DFT results

CuAu5Ga2 [I4/mmm, #139]
functional: PBEsol
remark: doubtful: the cell and its end members may not have kept one structure
ΔH_mix relative to Cu3Ga (Pm-3m) and Au3Ga (Pm-3m): 4.912 meV per atom